Task: estimate the GGA-PBEsol result for GdNi3B (space group Pm-3m).
Answer: ρ 9.013 g/cm3, avg. NN distance rNN 2.159 Å, a 3.988 Å and average distance from the Ni site to its 2 nearest neighbors 1.994 Å

Q: What does PBE+D3(BJ) give for TlGaSeTe (space group P3m1)?
A: The ρ is 6.619 g/cm3, the avg. NN distance rNN is 2.677 Å, the a is 4.108 Å, the cell parameter along the c axis is 33.00 Å and the average distance from the Tl site to its 4 nearest neighbors is 2.737 Å.